First-principles data

- hydroxylated monoclinic ZrO2(001), with 7.5 bridging OH per nm², reaction O-H* + WF6 → O-WF5* + HF (first ligand exchange), 1.07 nm² cell: r²SCAN+rVV10 saddle-point distance R(H···F) of the bond formed in the reaction 1.12 Å, saddle-point distance R(W···O) of the bond formed in the reaction 2.01 Å, TS bond length of the scissile O-H bond 1.23 Å, TS bond length of the scissile W-F bond 2.18 Å, lower bound on the magnitude of the TS imaginary frequency 449 cm^-1